DFT results

[r2SCAN meta-GGA] W diffusion along the coincidence interface of Ru(0001) with Ta-terminated WC-type TaN(0001), matched at 16:13 surface cells, rotated by 13.9°, TaN strained by 2.2% and 2.2% (remark: this method missed its lab check; an idealized interface; metastable, as the host can rebuild around the defect): segregation energy from the energetically most favorable site in bulk ruthenium (negative if exothermic) = -0.12 eV
[r2SCAN meta-GGA] Cl transport along the (112̄1)/[11̄00] symmetric tilt grain boundary in hexagonal close-packed Ru (remark: this method missed its lab check): segregation energy from the energetically most favorable site in bulk ruthenium (negative if exothermic) = -1.13 eV
[RPBE] Al diffusion along the coincidence interface of Ru(0001) with O-terminated α-quartz SiO2(0001), matched at 13:4 surface cells, rotated by 13.9°, SiO2 strained by -0.9% and -0.9% (remark: the same calculation in r2SCAN missed its lab check; an idealized interface): segregation energy from the energetically most favorable site in bulk ruthenium (negative if exothermic) = -2.51 eV
[RPBE] Mo diffusion along the coincidence interface of Ru(0001) with N-terminated TiN(111), matched at 16:13 surface cells, rotated by 13.9°, TiN strained by 0.3% and 0.3% (remark: the same calculation in r2SCAN missed its lab check; an idealized interface): segregation energy from the energetically most favorable site in bulk ruthenium (negative if exothermic) = -0.95 eV